Computed values

Within harmonic transition-state theory on RPBE//rev-vdW-DF2, the reaction MoO2(acac)2* → MoO(acac)2* + O* on Mo(321) precovered with 5.4 CH3 per nm² (1.67 nm² cell, acac: acetylacetonate) (remark: the barrier may be far too high, as the path may not begin at the reactant's lowest pose; the layer rearranges into a higher form than its reference, and a lower one may exist; the search may have missed a lower arrangement of the layer; may be too fast, as any rise to the separated fragments isn't counted) is found to have a log10 of the reactive sticking probability at 300 °C, assuming no blocking by the layer of -16.8.